r²SCAN+rVV10 on rev-vdW-DF2 geometries predicts that an ordered monolayer of the alkyne C8H6 (R-C≡CH → RCC* + ½ H2, R = phenyl) on pristine NiAl(110) (remark: this kind of calculation missed its lab check) has an energetically most favourable coverage on a per-molecule basis, of 3.46 and 4.33 of 3.46 molecules/nm².
BEEF-vdW on rev-vdW-DF2 geometries predicts that an ordered monolayer of the amine C18H39N (R-NH2 → RNH2*, R = octadecyl) on pristine AlN(10-10) (remark: this kind of calculation missed its lab check; at one density or more, protons moved, so the layer isn't quite the equation's product) has a most favourable monolayer density in terms of energy per molecule (of 2.59, 3.24 and 4.32) of 2.59 molecules/nm².
optB88-vdW on rev-vdW-DF2 geometries gives an ordered monolayer of the phosphonic acid C11H25O4P (R-PO(OH)2 → RPO3H* + ½ H2, R = 11-hydroxyundecyl) on bare Al(111) surface (remark: this kind of calculation missed its lab check) a most favourable monolayer density in terms of energy per molecule (of 3.63, 4.15 and 4.84) of 4.15 molecules/nm².
rev-vdW-DF2 gives an ordered monolayer of the phosphonic acid C4H11O3P (R-PO(OH)2 → RPO3H* + ½ H2, R = butyl) on pristine TiC(100) (remark: this kind of calculation missed its lab check) a most favourable monolayer density in terms of energy per molecule (of 3.06, 3.57 and 4.29) of 3.57 molecules/nm².
rev-vdW-DF2 gives an ordered monolayer of the carboxylic acid C13H23F3O2 (R-COOH → RCOO* + H*, R = 12,12,12-trifluorododecyl, H* on a surface anion) on bare monoclinic ZrO2(-111) (remark: this kind of calculation missed its lab check) an energetically most favourable coverage on a per-molecule basis, of 2.25 and 4.51 of 2.25 molecules/nm².
BEEF-vdW on rev-vdW-DF2 geometries gives an ordered monolayer of the alkene C20H40 (Ge-H* + R-CH=CH2 → Ge-CH2CH2R*, R = octadecyl) on (111)-oriented germanium passivated with one hydrogen atom on each topmost atom (remark: this kind of calculation missed its lab check) an energetically most favourable coverage on a per-molecule basis, of 3.61 and 4.81 of 4.81 molecules/nm².
optB88-vdW on rev-vdW-DF2 geometries predicts that an ordered monolayer of the phosphonic acid C10H6F17O3P (R-PO(OH)2 → RPO3H* + ½ H2, R = 1H,1H,2H,2H-perfluorodecyl) on bare Ru(0001) surface (remark: this kind of calculation missed its lab check) has a most favourable monolayer density in terms of energy per molecule (of 2.27, 2.65 and 3.17) of 3.17 molecules/nm².
rev-vdW-DF2 predicts that an ordered monolayer of the phosphonic acid C6H6F9O3P (R-PO(OH)2 → RPO3H* + ½ H2, R = 1H,1H,2H,2H-perfluorohexyl) on pristine TiN(100) (remark: this kind of calculation missed its lab check) has a most favourable monolayer density in terms of energy per molecule (of 2.8, 3.2 and 3.74) of 3.74 molecules/nm².
r²SCAN+rVV10 on rev-vdW-DF2 geometries predicts that an ordered monolayer of the carboxylic acid C13H10O2 (R-COOH → RCOO* + ½ H2, R = biphenyl-4-yl) on bare Au(111) surface (remark: this kind of calculation missed its lab check; without the herringbone reconstruction) has a most favourable monolayer density in terms of energy per molecule (of 3.43, 3.92 and 4.58) of 4.58 molecules/nm².
rev-vdW-DF2 gives an ordered monolayer of the carboxylic acid C13H23F3O2 (R-COOH → RCOO* + H*, R = 12,12,12-trifluorododecyl, H* on a surface anion) on bare monoclinic HfO2(001) (remark: this kind of calculation missed its lab check; at one density or more, includes a rearrangement of the surface) an energetically most favourable coverage on a per-molecule basis, of 2.53 and 3.79 of 2.53 molecules/nm².
r²SCAN+rVV10 on rev-vdW-DF2 geometries gives an ordered monolayer of the thiol C10H5F17S (R-SH → RS* + ½ H2, R = 1H,1H,2H,2H-perfluorodecyl) on bare Ir(111) surface (remark: this kind of calculation missed its lab check) a most favourable monolayer density in terms of energy per molecule (of 2.24, 2.62 and 3.14) of 2.62 molecules/nm².
r²SCAN+rVV10 on rev-vdW-DF2 geometries predicts that an ordered monolayer of the silanetriol C11H27NO3Si (O-H* + R-Si(OH)3 → O-Si(OH)2R* + H2O, R = 11-aminoundecyl) on hydroxylated α-Al2O3(0001), with 15.3 bridging OH per nm² (remark: this kind of calculation missed its lab check; the silanes aren't cross-linked) has an energetically most favourable coverage on a per-molecule basis, of 3.41 and 5.11 of 3.41 molecules/nm².
r²SCAN+rVV10 on rev-vdW-DF2 geometries predicts that an ordered monolayer of the carboxylic acid C3H6O2 (R-COOH → RCOO* + ½ H2, R = ethyl) on bare Ta(110) surface (remark: this kind of calculation missed its lab check; at one density or more, a carboxylate has bent over, and binds through its carbon too) has a most favourable monolayer density in terms of energy per molecule (of 3.72, 4.35 and 5.21) of 3.72 molecules/nm².